First-principles data

ωB97M(2)//PBE0-D3(BJ) predicts that the gas-phase reaction IrCl(cod) + NH3 → Ir(NH2)(cod) + HCl (cod: 1,5-cyclooctadiene) (remark: not checked against measurements; a species has a lower, rearranged form) has a heat of reaction at 298 K (ΔH, negative if exothermic) of 112.3 kJ/mol.
B2GP-PLYP-D3(BJ)//ωB97X-D3(BJ) predicts that the gas-phase ion-pair formation e⁻ + RhCp(CO)(N2) → RhCp(N2)⁻ + CO⁺ + e⁻ (remark: not checked against measurements) has a thermochemical threshold Eth(0 K) of 15.19 eV.
LAK on r2SCAN geometries gives an In atom (neighbours O at 2.03, 2.06, 2.06 and 2.11 Å; nearest metal Zn at 3.15 Å; 2.37 Å from the defect) at an O vacancy (charge +2; the missing O was bonded to 3 In and 1 Ga; nearest metals In at 2.2 Å, In at 2.4 Å, Ga at 2.6 Å, In at 2.8 Å and In at 3.8 Å) in amorphous In-Ga-Zn oxide (In:Ga:Zn = 4:1:1) (remark: such values missed their lab check, which had only other elements; a learned potential made the glass; the sign means little, as η is near 1) a ¹¹⁵In quadrupolar coupling constant C_Q of 201 MHz and an electric-field-gradient (EFG) asymmetry η of 1.
r2SCAN+rVV10 gives rock salt-type AlN:Be,Si (12.5% Be, 12.5% Si, relative to all cations) (stress-free, one quasi-random Al36Be6Si6N48 cell) an effective coordination number around N of 5.7 and an average first-shell bond length of N of 1.977 Å.
RPBE//rev-vdW-DF2 gives the reaction Ir(cyclo[CCHCHCHCH])* → Ir* + cyclo[CCHCHCHCH]* on Al/Ir-terminated IrAl(110) (remark: this method puts whole depositions too far uphill) a reaction energy with each species adsorbed separately of 1.30 eV.
B2GP-PLYP-D3(BJ)//ωB97X-D3(BJ) predicts that the dipolar dissociation (DD) channel e⁻ + SiCl₂(OSiH₃) → Cl⁻ + [SiCl(OSiH₃)]⁺ + e⁻ (gas phase) (remark: not checked against measurements) has a thermochemical threshold Eth(0 K) of 8.24 eV.
r2SCAN+rVV10 with HSE06 band edges gives Sn on Mo's site in 2H-MoSe2 in P63/mmc a (+1/0) thermodynamic transition level above the valence band edge of 0.12 eV, a (+1/0) thermodynamic transition level below the conduction band edge of 1.27 eV, a (0/−1) thermodynamic transition level above the valence band edge of 0.55 eV, a (0/−1) thermodynamic transition level below the conduction band edge of 0.84 eV, a (−1/−2) thermodynamic transition level above the valence band edge of 0.95 eV and a (−1/−2) thermodynamic transition level below the conduction band edge of 0.45 eV.
DFT-PBEsol predicts that the Σ87 (11 -7 2)[11-2] symmetric tilt grain boundary in bcc W (remark: the same calculation in r2SCAN missed its lab check) has a grain boundary energy of 2.782 J m-2.
transition-state theory on rev-vdW-DF2//r2SCAN+rVV10 predicts that the reaction O-H* + HfCl4 → O-HfCl3* + HCl at a full inhibitor layer of butanethiol (bound by BuSH + OH* → C4H9S* + H2O; 5.2 per nm²) on OH-terminated amorphous InGaZnO₄ (6.9 OH nm⁻²) (1.16 nm² cell, gas at 10 Pa) (remark: not checked against measurements; a higher saddle may lie on the way; from a constrained structure, not a true saddle; one patch of a glass that a learned potential made; the slab has a lower form; the true top may be higher; with estimated vibrations) has a log10 of net reaction events per site per second at 150 °C, disregarding competing reactions of -11.6, a log10 of net reaction events per site per second at 250 °C, disregarding competing reactions of -9.8 and a log10 of net reaction events per site per second at 350 °C, disregarding competing reactions of -8.5.
rev-vdW-DF2 predicts that the reaction Rh(acac)3* → Rh(acac)2* + acac* on Si-terminated MnP-type RhSi(011) (axes b < a < c) (acac: acetylacetonate) (remark: this method missed its lab check; the path may rise further; only an estimate, as no saddle converged) has a barrier height from the adsorbed reactant to the transition state of 0.61 eV and a transition-state energy relative to the gas-phase reactant of -1.09 eV.
RPBE//rev-vdW-DF2 predicts that Rh(C₂H₄)F₅ on Al/Rh-terminated RhAl(110) (remark: the same calculation in rev-vdW-DF2 missed its lab check; some starts fell apart, so it may be short-lived) has a formation energy relative to Rh(s), CH₄(g), HF(g) and H₂(g) of 3.39 eV.
ωB97X-D3(BJ) gives the gas-phase ligand exchange Ru(C2H5)Cp(CO)2 + SiCl4 → RuCpCl(CO)2 + SiCl3CH2CH3 a Ru–Cl internuclear separation for the new bond in the first-listed product of 2.37 Å, a Mayer bond order of the new Ru-Cl bond in the first product of 0.89, a Hirshfeld atomic charge of ruthenium in product 1 of 0.33 e, a newly formed Si–C bond distance in product 2 of 1.84 Å, a Mayer bond order (MBO) of the newly formed Si–C bond in the second product of 1.13 and a partial atomic charge of silicon in the second product (Hirshfeld method) of 0.36 e.
r2SCAN+rVV10//rev-vdW-DF2 gives Ta(cyclo[CCHCHCHCH]) adsorbed on Si-terminated TaSi2(10-12) (remark: the same calculation in rev-vdW-DF2 missed its lab check) a ΔEf (vs. Ta(s), CH₄(g), H₂(g)) of 4.68 eV.
r2SCAN+rVV10 gives Br-covered Al(111) at a coverage of 7.3 Br atoms/nm², starting from the clean surface (0.83 nm² cell) (remark: a rebuilt layer, which a real surface needn't reach) a ⟨q_Bader⟩, added Br, CN_Al = 2 of -0.83 e and a mean Br-Al bond distance for added Br coordinated to 2 Al of 2.518 Å.
HSE06 ΔSCF on r2SCAN geometries predicts that a Ga atom (with a share of the trapped electrons; neighbours O at 1.91, 1.92 and 1.94 Å; nearest metal Ga at 2.40 Å; 2.02 Å from the defect) at an O vacancy holding one H (charge -1; as H on metal; the missing O was bonded to 2 Ga and 1 Zn; nearest metals Ga at 1.3 Å, Ga at 2.0 Å, Zn at 2.1 Å, Ga at 3.1 Å and Ga at 3.3 Å) in a-Ga-Zn-O (cation ratio Ga:Zn = 2:1) (remark: not checked against measurements; a learned potential made the glass; metals trap two of the electrons, and in HSE06 such forms are almost never as stable as charge +1; without the cell's charged background, about 0.2 eV higher per unit of positive charge) has a Ga 2p core-level binding energy shift relative to the Ga average in the defect-free film of -0.20 eV.
r2SCAN + Boltzmann transport with a constant mean free path gives LaNiSi₂ in Cmcm (r2SCAN structure, axes c < a < b) (remark: this method missed its lab check; so anisotropic that a polycrystal's value can lie far from the mean) an apparent carrier density 1/(e·abs(⟨RH⟩)) at 295 K of 3.14 ×10²² cm⁻³ and a ratio of Hall mobility to mean free path (in nm) at 295 K of 1.30 cm²/(V s).
r2SCAN-D4//ωB97X-D3(BJ) gives the formation of the CrS₂⁺/S⁻ ion pair (cation rearranged) in electron collisions with free CrS₃ molecules (remark: not checked against measurements) a thermochemical threshold Eth(0 K) of 8.56 eV.
transition-state theory on ωB97M(2)//PBE0-D3(BJ) predicts that the gas-phase reaction SnH3I → SnH2 + HI (remark: not checked against measurements) has a log10 of the high-pressure-limit rate constant in s⁻¹ at 200 °C of -7.2, a log10 of the high-pressure-limit rate constant in s⁻¹ at 300 °C of -3.5 and a log10 of the high-pressure-limit rate constant in s⁻¹ at 400 °C of -0.9.
ωB97M-V//ωB97X-D3(BJ) gives gaseous ZrS2 (name: zirconium disulfide) (remark: not checked against measurements) a first vertical ionization energy of 8.41 eV, an ionization energy (adiabatic) of 8.10 eV, a vertical electron affinity (VEA) of 2.03 eV, an EA_ad of 2.16 eV and a vertical detachment energy (VDE) of the anion of 2.23 eV.
r2SCAN+rVV10//rev-vdW-DF2 predicts that the reaction Ir(acac)3* → Ir(CH3C(O)CC(CH3)O)(acac)2* + H* on Ir(111) precovered with 23.6 B per nm² (1.61 nm² cell, acac: acetylacetonate) (remark: the same calculation in rev-vdW-DF2 missed its lab check on clean surfaces' barriers; the search may have missed a lower arrangement of the layer; the clean surface's cell may differ in width) has an ETS(covered) − ETS(clean), both relative to the gas phase of 2.29 eV.
one-shot HSE06 on r2SCAN+rVV10 orbitals and geometries predicts that an isolated slab with 8 metal-atom layers built from bulk P42/nmc Hf₀.₅Zr₀.₅O₂ in the (100) orientation (indexed on a 3.6 × 3.6 × 5.2 Å cell, Hf and Zr in alternate planes, 2×1 cell, bare) (remark: not checked against measurements; it may have no barrier to the lower form; only metastable; the k-mesh can miss a band edge) has a χ (from bulk CBM, face with higher E_vac) of 3.20 eV and a χ (bulk CBM, lower-E_vac side) of 1.70 eV.
ωB97M-V without VV10//ωB97X-D3(BJ) predicts that gaseous AlH3(NMe3) (name: trihydrido(trimethylamine)aluminium) (remark: not checked against measurements) has an average static electronic dipole polarizability of 11.9 Å3.
DD-PBE0 on HSE06 geometries predicts that nickel on a lattice site (Ni_Si) in diamond cubic silicon in Fd-3m (charge -2, spin 1, about C3v symmetry, nucleus: Ni with 4 Si at 2.25 to 2.26 Å, part of the defect and with the most spin) (remark: transition-metal guests' couplings missed their lab check; much of the isotropic part may be the PAW potential's error; the orbital term is left out, and may be large) has an isotropic ⁶¹Ni hyperfine interaction of 13.4 MHz.
r2SCAN-D4//ωB97X-D3(BJ) gives the gas-phase dissociative ionization e⁻ + ZrCpF → ZrF + Cp⁺ + 2 e⁻ (remark: not checked against measurements; a ground state's spin is unsure) a thermochemical threshold Eth(0 K) of 12.86 eV.
BEEF-vdW on rescaled rev-vdW-DF2 geometries gives a single Cl dopant replacing a host atom 4.0 Å under the Rh(110) surface (remark: the same calculation in rev-vdW-DF2 missed its lab check on pure metals) an incorporation energy of Cl in place of Rh (Cl supplied by gaseous HCl minus ½ H₂, displaced atom going to crystalline Rh) of 3.39 eV and a solute segregation energy (zero at the corresponding site 5.2 Å deep, negative where this site is more stable) of -0.01 eV.
optB88-vdW//rev-vdW-DF2 predicts that CH₃C(CH)NCCHN on Al/Co-terminated CoAl(110) (remark: the same calculation in rev-vdW-DF2 missed its lab check) has an E_form (ref. CH₄(g), NH₃(g), H₂(g)) of 5.47 eV.
scalar-relativistic r2SCAN predicts that a two-atom system of uncharged Rb and Ru in free space (lowest electronic state found, spin-unrestricted) has a number of spin-up minus spin-down electrons with the atoms 0.3 Å apart of 1, a number of spin-up minus spin-down electrons with the atoms 0.4 Å apart of 1, a number of spin-up minus spin-down electrons with the atoms 0.45 Å apart of 1, a number of spin-up minus spin-down electrons with the atoms 0.5 Å apart of 1, a number of spin-up minus spin-down electrons with the atoms 0.6 Å apart of 1 and a number of spin-up minus spin-down electrons with the atoms 0.7 Å apart of 1.
ωB97M-V without VV10//ωB97X-D3(BJ) gives gaseous Me2CO (name: acetone) a dipole moment μ of 3.06 D and an average static electronic dipole polarizability of 6.26 Å3.
rev-vdW-DF2//r2SCAN+rVV10 predicts that H2O2 adsorbed on fluorinated α-Al2O3(0001), with 15.3 bridging F per nm² (coverage 0.73 per nm², intact) (remark: not checked against measurements) has an adsorption energy (negative if bound) of -0.17 eV.
DFT (r2SCAN) predicts that an O atom (bonded to 2 In and 1 Ga; 3.44 Å from the defect) at an O vacancy holding one H (charge -1; as H on metal; the missing O was bonded to 2 In and 1 Ga; nearest metals Ga at 1.7 Å, In at 2.1 Å, Zn at 2.7 Å, In at 3.4 Å and Zn at 3.5 Å) in a-InGaZnO (In:Ga:Zn = 4:2:3) (remark: such values missed their lab check; a learned potential made the glass; it may ionize in a larger cell; metals trap two of the electrons, and in HSE06 such forms are almost never as stable as charge +1; includes a lasting rearrangement of the glass) has a NQCC C_Q for ¹⁷O of 4.53 MHz and an electric-field-gradient (EFG) asymmetry η of 0.32.
DFT (r2SCAN) predicts that a tantalum nitride(11-20) slab in P-6m2 (WC-type structure, 16.1 Å slab, relaxed in the 1×1 cell, cut between atomic planes 1.47 Å apart, with Ta and N outermost on both sides, for the N atom 1.38 Å below the outermost atom) (remark: r2SCAN probably overstates the clean faces' magnetism) has an outward displacement from the ideal bulk position of 0.01 Å, an in-plane displacement from the bulk position of 0.02 Å, a partial charge from Bader analysis of -1.67 e, a closest N-Ta contact of 2.219 Å and an on-site magnetic moment m of 0.00 μB.
PBEsol ΔSCF on r2SCAN+rVV10 geometries predicts that a C atom (bonded to 3 H and N; C-N 1.46 Å) of intact adsorbed Hf(NMe2)4 on clean m-ZrO₂(-111) (coverage 0.75 per nm²) (remark: not checked against measurements) has a C 1s binding energy shift relative to C bonded to 3 H and one N in gas-phase TDMAH of -0.22 eV.